HSE06 on r2SCAN geometries gives a Zn atom (bonded to 3 O at 1.89 to 1.92 Å) in amorphous Ga-Zn-O with Ga:Zn = 1:5 (melt-quench model no. 3, without defects) (remark: such values missed their lab check; a learned potential made the glass) a zinc-67 quadrupolar coupling C_Q of 52.7 MHz.

LAK on r2SCAN geometries predicts that a Zn atom (bonded to 4 O; 2.43 Å from the defect) at interstitial H (charge +1; as a hydroxyl; nearest metals Zn at 2.3 Å, Zn at 2.4 Å, In at 2.5 Å, In at 2.7 Å and Zn at 2.9 Å) in amorphous In-Zn oxide (In:Zn = 1:5) (remark: such values missed their lab check; a learned potential made the glass) has a zinc-67 quadrupolar coupling C_Q of -17.7 MHz.

HSE06 on r2SCAN geometries gives a Zn atom (bonded to 4 O; 3.90 Å from the defect) at interstitial H (charge -1; as H on metal; nearest metals Zn at 1.6 Å, Zn at 1.7 Å, In at 3.3 Å, Zn at 3.5 Å and In at 3.6 Å) in amorphous In-Zn-O with In:Zn = 1:1 (remark: such values missed their lab check; a learned potential made the glass; usually not the lowest form at this charge) a zinc-67 quadrupolar coupling C_Q of 33.0 MHz.

HSE06 on r2SCAN geometries predicts that a Zn atom (bonded to 4 O; to 5 O without the defect; 2.00 Å from the defect) at an O vacancy holding one H (charge -1; as H on metal; the missing O was bonded to 1 In and 3 Zn; nearest metals In at 1.6 Å, Zn at 2.0 Å, Zn at 2.0 Å, Zn at 2.2 Å and Zn at 3.1 Å) in amorphous mixed oxide of indium, gallium and zinc in the atomic proportions 2:1:3 (remark: such values missed their lab check; a learned potential made the glass; it may ionize in a larger cell; metals trap two of the electrons, and in HSE06 such forms are almost never as stable as charge +1) has a zinc-67 quadrupolar coupling C_Q of -21.6 MHz.

r2SCAN meta-GGA predicts that a Zn atom (bonded to 4 O; 2.65 Å from the defect) at interstitial H (charge -1; as a hydroxyl; nearest metals Zn at 2.2 Å, Zn at 2.4 Å, Zn at 2.5 Å, Zn at 2.6 Å and Zn at 2.7 Å) in amorphous Ga-Zn-O with Ga:Zn = 1:2 (remark: such values missed their lab check; a learned potential made the glass; metals trap two of the electrons, and in HSE06 such forms are almost never as stable as charge +1; includes a lasting rearrangement of the glass) has a zinc-67 quadrupolar coupling C_Q of 17.7 MHz and an asymmetry parameter of the nuclear quadrupole interaction of 0.83.

LAK on r2SCAN geometries gives a Zn atom (bonded to 4 O; 3.08 Å from the defect) at interstitial H (charge +1; as a hydroxyl; nearest metals Zn at 2.3 Å, Zn at 2.5 Å, In at 2.8 Å, In at 2.8 Å and In at 3.0 Å) in amorphous In-Zn-O with In:Zn = 1:3 (remark: such values missed their lab check; a learned potential made the glass; includes a lasting rearrangement of the glass; the sign means little, as η is near 1) a zinc-67 quadrupolar coupling C_Q of 35.6 MHz.

r2SCAN meta-GGA predicts that a Zn atom (bonded to 4 O; 3.77 Å from the defect) at interstitial H (charge -1; as a hydroxyl; nearest metals Zn at 2.2 Å, Zn at 2.2 Å, Zn at 2.6 Å, In at 2.7 Å and In at 2.9 Å) in amorphous In-Zn-O with In:Zn = 1:2 (remark: such values missed their lab check; a learned potential made the glass; it may ionize in a larger cell; metals trap two of the electrons, and in HSE06 such forms are almost never as stable as charge +1) has a zinc-67 quadrupolar coupling C_Q of 12.0 MHz and an asymmetry parameter of the nuclear quadrupole interaction of 0.24.